Simulation summary

At the HSEsol level, Sr2F5 in C2/m, #12 shows a ΔHf of -3.49 eV per atom.
According to DFT (r2SCAN), Ga8SbAs7 in F-43m, #216 has a D_calc of 5.33 g/cm^3, a formation energy with respect to competing phases of 18 meV atom⁻¹ and a cohesive energy Ec of 3.23 eV per atom.
At the DFT (r2SCAN) level, the AlSc2(11-24) surface in P63/mmc, #194 shows a γ_surf of 1.43 J/m2.
According to DFT (r2SCAN), NiPtGa in C2/m has a D_calc of 13.51 g/cm^3, a formation energy with respect to competing phases of 13 meV atom⁻¹, a cohesive energy Ec of 4.86 eV per atom and a total density of states (TDOS) at EF of 0.39 per eV per atom.
At the r²SCAN+rVV10 level, Hg5TeSe4 in P3m1, #156 shows a mean atomic volume of 30.1 Å³ per atom.
According to DFT (r2SCAN), AuCuS in Cmcm, #63 has a magnetic moment per atom of 0.00 μB per atom.
According to hybrid DFT (HSE06), scheelite-type sodium metaperiodate in I41/a, #88 has a magnetic moment per atom of 0.00 μB per atom.
At the DFT (r2SCAN) level, Cu3Ca2 in Cmce, #64 shows a ΔHf of -0.10 eV per atom.
At the r²SCAN+rVV10 level, Sn3NaK3Se8 in P4/nbm, #125 shows a D_calc of 4.17 g/cm^3, a formation energy with respect to competing phases of -1 meV atom⁻¹ and a cohesive energy Ec of 3.32 eV per atom. When Sn3NaK3Se8 (tetragonal) is measured, the density is 4.155 g/cm³ (X-ray density).
According to DFT (r2SCAN), Ni7MgLi6O16 in P-1, #2 (remark: the magnetic order is undecided) has a maximum local magnetic moment of 0.84 Bohr magnetons, a magnetisation μ0M of 0.00 T and a min(E_non-FM) − EFM of -1 meV per magnetic atom.
According to r²SCANh, Zr5Ce3O16 in C222, #21 has a mean atomic volume of 12.1 Å³ per atom.
At the DFT (r2SCAN) level, CrB-type NiHf shows a bulk modulus B0 of 162 GPa.